DFT results

* Au2HfAl (space group Fm-3m): r²SCAN+rVV10 total magnetic moment per atom 0.00 Bohr magnetons per atom
* Sr2CuO2I (space group R-3m, #166): r²SCAN+rVV10 total magnetic moment per atom 0.00 Bohr magnetons per atom
* Li2RhPb (space group F-43m): r²SCAN+rVV10 total magnetic moment per atom 0.00 Bohr magnetons per atom
* rhombohedral MoB2: r²SCAN+rVV10 total magnetic moment per atom 0.00 Bohr magnetons per atom
* D022 TiAl3: r²SCAN+rVV10 total magnetic moment per atom 0.00 Bohr magnetons per atom
* Heusler ScAu2Al: r²SCAN total magnetic moment per atom 0.00 Bohr magnetons per atom
* Heusler Cu2HfAl: r²SCAN+rVV10 total magnetic moment per atom 0.00 Bohr magnetons per atom
* inverse perovskite Ba3PbO: r²SCAN+rVV10 total magnetic moment per atom 0.00 Bohr magnetons per atom
* Y-Mg-Ga compound YMg2Ga2 (space group P4/mmm, #123): r²SCAN total magnetic moment per atom 0.00 Bohr magnetons per atom
* Ni (space group Fm-3m): r²SCAN+rVV10 total magnetic moment per atom 0.74 Bohr magnetons per atom; vs experimental value: saturation moment per atom 0.6 μB (bulk value)
* ScAuGe (scandium gold germanide) (space group P63mc, #186): r²SCAN total magnetic moment per atom 0.00 Bohr magnetons per atom
* Sr-Rh-Sn compound SrRhSn2 (space group Cmcm, #63): r²SCAN+rVV10 total magnetic moment per atom 0.00 Bohr magnetons per atom
* Li-Rh-In compound LiRhIn2 (space group Fm-3m, #225): r²SCAN+rVV10 total magnetic moment per atom 0.00 Bohr magnetons per atom
* Zn16OS15 (space group I-43m, #217): r²SCAN total magnetic moment per atom 0.00 Bohr magnetons per atom
* Sc-Au compound Sc2Au (space group Pnma, #62): r²SCAN total magnetic moment per atom 0.00 Bohr magnetons per atom
* CuMg26O27 (space group I4/mmm): r²SCAN (remark: the magnetic order is undecided) total magnetic moment per atom 0.02 Bohr magnetons per atom
* ThCr2Si2-type SrCo2Si2: r²SCAN+rVV10 total magnetic moment per atom 0.00 Bohr magnetons per atom
* Cu26Sb (copper antimonide) (space group Fm-3m, #225): r²SCAN total magnetic moment per atom 0.00 Bohr magnetons per atom
* Sc-Zr-Au compound ScZrAu2 (space group Pm, #6): r²SCAN total magnetic moment per atom 0.00 Bohr magnetons per atom
* Ca15MnS16 (calcium manganese sulfide) (space group Im-3m, #229): r²SCAN (remark: the magnetic order is undecided) total magnetic moment per atom 0.16 Bohr magnetons per atom
* Na7Lu8PdS16 (sodium lutetium palladium sulfide) (space group C2/m, #12): HSE06 total magnetic moment per atom 0.03 Bohr magnetons per atom
* Li-Sc-Os compound LiSc2Os (space group Fm-3m, #225): r²SCAN total magnetic moment per atom 0.00 Bohr magnetons per atom
* Li-Ir-In compound LiIrIn2 (space group Fm-3m, #225): r²SCAN total magnetic moment per atom 0.00 Bohr magnetons per atom
* Ga15BN16 (space group P3m1): r²SCANh total magnetic moment per atom 0.00 Bohr magnetons per atom
* Sc-Au compound ScAu4 (space group I4/m, #87): r²SCAN total magnetic moment per atom 0.00 Bohr magnetons per atom
* Ce-Mg-Ga compound CeMg2Ga2 (space group P4/mmm, #123): r²SCAN total magnetic moment per atom 0.00 Bohr magnetons per atom
* Ce2AsSe (space group P4/mmm): r²SCAN+rVV10 (remark: the magnetic order is undecided) total magnetic moment per atom 0.00 Bohr magnetons per atom
* YMg2Si2 (yttrium magnesium silicide) (space group P4/mmm, #123): r²SCAN total magnetic moment per atom 0.00 Bohr magnetons per atom
* Y2Ir2Ga (space group Immm): r²SCAN total magnetic moment per atom 0.00 Bohr magnetons per atom
* SrIr2Ge2 (strontium iridium germanide) (space group I4/mmm, #139): r²SCAN+rVV10 total magnetic moment per atom 0.00 Bohr magnetons per atom
* Cu-Pb compound Cu26Pb (space group Fm-3m, #225): PBEsol total magnetic moment per atom 0.00 Bohr magnetons per atom
* Sr2AgO2Cl (space group R-3m, #166): r²SCAN+rVV10 total magnetic moment per atom 0.00 Bohr magnetons per atom